[r²SCAN+rVV10] a single Ru adatom on two layers of pseudomorphic Nb on Mo(110) (remark: not checked against measurements; the added element's arrangement is assumed): ΔE_hop, easy direction = 0.407 eV
[RPBE] a single Cu adatom on Ru(0001), with a full layer of H in fcc hollows (remark: the same calculation in r2SCAN+rVV10 missed its lab check on barriers): ΔE_hop, easy direction = 0.242 eV
[r²SCAN+rVV10] a single Ru adatom on W(110) (remark: this method missed its lab check on barriers): ΔE_hop, easy direction = 0.876 eV
[PBEsol] isolated Ta adatom on Cu(100) (remark: the same calculation in r2SCAN+rVV10 missed its lab check on barriers; functionals disagree on its spin): ΔE_hop, easy direction = 0.803 eV, activation barrier for atomic exchange between the adatom and the surface layer = 0.568 eV
[PBEsol] isolated Ru adatom on Ta(110) (remark: the same calculation in r2SCAN+rVV10 missed its lab check on barriers): ΔE_hop, easy direction = 0.670 eV